Al2O6SrZr (space group P4/mmm), at p = 9 GPa by GGA-PBEsol -> hole mass (harmonic mean over directions) 0.757 m_e
GeO2Zn (space group Cmc2_1) by GGA-PBE -> hole mass (harmonic mean over directions) 0.711 m_e